{"formula": "(H3O)CdCl3", "sg": "Pnma", "case": "(001)-oriented surface, top layer H, then O, from the bulk band edges", "xc": "HSE06", "ionization potential [eV]": 7.33}
{"formula": "β-Si3N4", "sg": "P6_3/m", "case": "Hf–vacancy complex (Hf_Si–Va_Si)", "xc": "HSE06", "remark": "Hf_Si–v_Si(0) can rearrange into a lower defect; the host may rearrange around Hf_Si–v_Si(0); the host may rearrange around Hf_Si–v_Si(-1); Hf_Si–v_Si can rearrange into a lower defect", "transition level above valence band (0/-1) [eV]": 1.50, "transition level below conduction band (0/-1) [eV]": 4.28}
{"formula": "Sn0.233La0.767Te", "sg": "Fm-3m", "case": "random alloy", "xc": "r2SCAN+rVV10", "remark": "The cell didn't keep the structure that is given, since its atoms moved up to 1.5 Å from their sites, so its values are those of a distorted form", "energy of formation [eV per atom]": -1.48}
{"formula": "Ti3Te4", "sg": "C2/m", "case": "dilute Si solute", "xc": "r2SCAN+rVV10", "remark": "it replaces Te", "heat of solution at saturation [eV]": 1.57, "change of volume [Å³ per solute atom]": -10.6}
{"formula": "ordered CdSn0.5Si0.5P2", "sg": "I-4", "case": "Al substituting for Si", "xc": "HSE06", "transition level above valence band (+1/-1) [eV]": 0.31, "transition level below conduction band (+1/-1) [eV]": 1.65}
{"formula": "Pd5CdP", "sg": "P4/mmm", "case": "(100)-oriented surface, top layer a half-occupied layer of Pd2Cd, then Pd3P", "xc": "r2SCAN", "tensile surface stress averaged over directions [N/m]": 1.7}
{"formula": "ordered Mg0.5Zn0.5S", "sg": "P-4m2", "case": "Mg-on-Zn antisite defect", "xc": "DD-RSH-CAM", "remark": "further charges may be stable", "transition level above valence band (+2/0) [eV]": 0.12, "transition level below conduction band (+2/0) [eV]": 4.59}
{"formula": "BaSb2Se4", "sg": "P2_1/c", "case": "Co substituting for Sb, at (0.4, 0.03, 0.59), Wyckoff 4e, for the growth condition that minimizes the defect's E_f", "xc": "r2SCAN+rVV10 with HSE06 band edges", "formation energy with Fermi level at valence band top (charge +2) [eV]": 1.17, "formation energy with Fermi level at valence band top (charge +1) [eV]": 0.69, "formation energy with Fermi level at valence band top (charge 0) [eV]": 0.80, "formation energy with Fermi level at valence band top (charge -1) [eV]": 1.13, "formation energy with Fermi level at valence band top (charge -2) [eV]": 2.59}
{"formula": "ScSiTe3", "sg": "P-31m", "xc": "r2SCAN+rVV10", "layer ionisation energy [eV]": 5.66, "layer electron affinity [eV]": 4.74, "layer thickness between outermost nuclei [Å]": 3.72, "layer strain when freed [%]": 0.0, "layer spacing in the crystal [Å]": 7.16, "shortest contact between layers [Å]": 4.09}
{"formula": "WSeS", "sg": "P-6m2", "xc": "r2SCAN+rVV10", "nearest neighbours (W–S) [Å]": 2.42, "nearest neighbours (W–Se) [Å]": 2.52}
{"formula": "Pd2Si0.762As0.238", "sg": "P-62m", "case": "random alloy", "xc": "r2SCAN", "mixing energy [meV/atom]": -6.2, "interaction parameter [eV per shared site]": -0.102, "density [g/cm³]": 9.66, "volume above Vegard's law [%]": -0.1}
{"formula": "Ca3InP3", "sg": "Pnma", "case": "P-on-In antisite defect, in the growth environment that most promotes this defect", "xc": "r2SCAN with HSE06 band edges", "remark": "further charges may be stable", "formation energy with Fermi level at valence band top (charge +2) [eV]": 0.60, "formation energy with Fermi level at valence band top (charge +1) [eV]": 1.29, "formation energy with Fermi level at valence band top (charge 0) [eV]": 1.91, "formation energy with Fermi level at valence band top (charge -1) [eV]": 3.04, "formation energy with Fermi level at valence band top (charge -2) [eV]": 4.32}
{"formula": "ordered Sr0.5Ca0.5MoO4", "sg": "I-4m2", "case": "(101)-oriented surface, top layer O, then MoO and 2 O, from the bulk band edges", "xc": "HSE06", "electron affinity [eV]": 4.80}
{"formula": "orthorhombic CaZrO3", "case": "La substituting for Ca", "xc": "r2SCAN with HSE06 band edges", "remark": "further charges may be stable", "unpaired electrons (charge +1)": 0.00, "unpaired electrons (charge 0)": 1}
{"formula": "CsNiI3", "sg": "P6_3/mmc", "case": "(10-11)-oriented surface, top layer a half-occupied layer of I, then CsI, from the bulk band edges", "xc": "r2SCAN+U+rVV10", "electron affinity [eV]": 4.22}
{"formula": "BaAl4O7", "sg": "Pmn2_1", "case": "vacant O site, 4b lattice site, (x, y, z) = (0.13, 0.73, 0.83), growth limit where this defect forms most easily", "xc": "r2SCAN with HSE06 band edges", "remark": "further charges may be stable", "formation energy with Fermi level in mid gap [eV]": -0.98}
{"formula": "diamond-cubic Ge", "case": "interstitial vanadium diffusion, 1+ charge state, unpaired electrons: 4", "xc": "RPA+ on r2SCAN's orbitals", "remark": "r2SCAN's gap at that k-point is only 0.50 eV in one structure, and the RPA is unsure at small gaps", "migration barrier (in all three dimensions) [eV]": 0.60}
{"formula": "Co2V2O5(SeO3)2", "sg": "P2_1/m", "case": "(10-2)-oriented surface, top layer 2 O (out of V2O2), then O, 2 V (out of V2O2), 4 O, Co2O, Se, O, O2Se, O2Se, O, Se, Co2O, 4 O and V2O2, from the bulk band edges", "xc": "r2SCAN+U", "ionization potential [eV]": 7.87}
{"formula": "cubic InAs", "sg": "F-43m", "case": "interstitial Ni, in the growth environment that most promotes this defect", "xc": "r2SCAN+rVV10 with HSE06 band edges", "remark": "further charges may be stable", "formation energy with Fermi level at valence band top (charge +3) [eV]": 2.20, "formation energy with Fermi level at valence band top (charge +2) [eV]": 1.76, "formation energy with Fermi level at valence band top (charge +1) [eV]": 1.29}
{"formula": "Sr4YIn5", "sg": "P4/mmm", "case": "(110)-oriented surface, top layer Sr4YIn5, then Sr4YIn5", "xc": "r2SCAN", "work function [eV]": 3.24}
{"formula": "Al0.75Hf0.25B2", "sg": "P6/mmm", "case": "random alloy", "xc": "r2SCAN", "mixing energy [meV/atom]": 69.5, "interaction parameter [eV per shared site]": 1.112, "density [g/cm³]": 5.37, "volume above Vegard's law [%]": 1.3}
{"formula": "ordered Ga0.75Al0.25N", "sg": "P-43m", "case": "N-on-Ga antisite defect", "xc": "r2SCAN with HSE06 band edges", "emission width at 300 K (hole capture at charge 0) [eV]": 0.62}
{"formula": "ZrSnTe", "sg": "P4/nmm", "case": "neutral Sn vacancy, Sn-rich", "xc": "r2SCAN", "unrelaxed formation energy [eV]": 1.49, "change of net moment [μB]": 0.0}
{"formula": "alpha-Al2O3", "sg": "R-3c", "case": "Ca–N complex (Ca_Al–N_O)", "xc": "HSE06", "remark": "Ca_Al–N_O(+5) may not be converged; shallow levels aren't counted", "highest stable charge [e]": 5}
{"formula": "Cu2MgTiS4", "sg": "I-42m", "case": "Mg-on-Cu antisite defect", "xc": "HSE06", "remark": "further charges may be stable", "transition level above valence band (+1/0) [eV]": 1.45, "transition level below conduction band (+1/0) [eV]": 0.49}
{"formula": "Ca2MnNbO6", "sg": "P2_1/c", "xc": "r2SCAN", "volume [Å³ per atom]": 11.6}
{"formula": "CaTi2O4", "sg": "Cmcm", "case": "(130)-oriented surface, top layer CaO, then 2 O", "xc": "r2SCAN+U", "tensile surface stress averaged over directions [N/m]": 2.1}
{"formula": "ordered Hg0.5Cd0.5Te", "sg": "P3m1", "case": "self-trapped electron", "xc": "r2SCAN+rVV10", "remark": "no self-trapped carrier was found", "trapping energy [eV]": 0.00}
{"formula": "Cs5Nb2S4Cl9", "sg": "Immm", "case": "interstitial H", "xc": "r2SCAN+rVV10 with HSE06 band edges", "unpaired electrons (charge +1)": 0.00, "unpaired electrons (charge 0)": 1, "unpaired electrons (charge -1)": 0.00}
{"formula": "Pt2Te3", "sg": "R-3m", "case": "(0001)-oriented surface, top layer Te, then Pt, Te and Te", "xc": "r2SCAN+rVV10", "work function [eV]": 4.67}
{"formula": "Ba4Ti3O10", "sg": "Fmm2", "case": "Fe substituting for Ti, Wyckoff site 8c, atomic coordinates 0, 0.14, 0.49", "xc": "r2SCAN with HSE06 band edges", "remark": "further charges may be stable", "emission width at 300 K (electron capture at charge 0) [eV]": 0.73}
{"formula": "YScO3", "sg": "Ibca", "case": "Zr substituting for Sc, Wyckoff site 8c, atomic coordinates 0.46, 0, 0.25", "xc": "r2SCAN with HSE06 band edges", "unpaired electrons (charge +1)": 0.00, "unpaired electrons (charge 0)": 1, "unpaired electrons (charge -1)": 0.00, "unpaired electrons (charge -2)": 1, "unpaired electrons (charge -3)": 0.00}